First-principles data

WO₃ [P-42₁m, No. 113]; HSE06; theoretical Eg^dir: 2.529 eV [experiment: WO3 (P21/c): smallest direct gap = 3.5 eV (direct optical gap, photoelectrochemical)]
Y₃PSe₂ [P-3m1, No. 164]; PBEsol; lowest zone-centre optic mode frequency (negative when imaginary): 102.0 cm⁻¹; phonon contribution to the basal-plane electrical resistivity at 300 K: 22.59 micro-ohm cm; phonon-induced electrical resistivity in the c direction at 300 K: 21.04 micro-ohm cm; λe-ph: 0.429; electron mean free path (EMFP) at 300 K: 6.493 nm
InAl3P2Sb2 [Cm], -2% biaxial strain in the (001) plane; HSE06; largest Al–ligand distance in the first coordination shell: 2.679 Å; (001) out-of-plane strain: 1.635 %
CsRbNa₂ZrTiO₆ [Amm2, No. 38]; r²SCAN; highest zone-center phonon frequency of the computed cell: 785.4 cm⁻¹; mixing enthalpy with respect to Amm2 CsRbNa₂Ti₂O₆ and Amm2 CsRbNa₂Zr₂O₆: 6.862 meV atom⁻¹
Ga₃AlN₃Sb [Cm, No. 8], -1.2% (001) biaxial strain; r²SCAN; average volume per atom: 14.4 Å3/atom
CdZn₃Se₂STe [Cm, No. 8]; PBEsol (remark: doubtful: the gap is so narrow that the bands may be inverted); orientationally averaged effective hole mass (harmonic average): 0.186 m0
Mo₃PtGeSi₃ [P4mm, No. 99]; PBEsol; formation energy from the elements: -0.22 eV/atom
Sc₃Pb₂ [R-3m, No. 166]; PBEsol; near-Fermi-level density of states (DOS, window half-width ≈ 0.2 eV): 1.280 states/eV per atom; G_VRH: 26.16 GPa; E_Hill: 67.72 GPa; c11: 84.17 GPa; c12: 41.73 GPa; c13: 37.39 GPa
oxide argyrodite Li₆PO₅Br, at the lattice parameters of Li₆PO₅Cl; SOGGA; εs: 9.6
Y₂MnFe₃Al₄C₂ [Fmmm, No. 69]; r²SCAN (remark: without LO-TO splitting); maximum zone-center phonon frequency (no LO-TO splitting): 707 cm⁻¹
Cs₂RbKF₄ [P2/m, No. 10]; HSE12s; theoretical Eg^dir: 7.942 eV; G_VRH: 12.98 GPa; E_Hill: 33.47 GPa; VRH Poisson's ratio: 0.289; longitudinal sound speed in the polycrystalline material: 3.293 km s⁻¹; speed of sound (shear waves, polycrystal): 1.793 km s⁻¹
Sn₃Ge₃Se₂Te₄ [Cm, No. 8]; PET-OMat-S (machine-learned potential); average volume per atom: 29.3 Å3/atom
half-Heusler TiPtGe [F-43m, No. 216], +1.5% [110] uniaxial strain, lateral dimensions fixed; PBEsol; εs: 24.5
CaRhO₆Br [P312, No. 149]; RS-DDH; theoretical Eg^dir: 1.904 eV
K₃SeO₄H [P-43m, No. 215]; r²SCAN; average volume per atom: 19.3 Å3/atom
Ca₂HfNbN₄ [P2/m, No. 10]; BEEF-vdW; formation energy from the elements: -1.36 eV/atom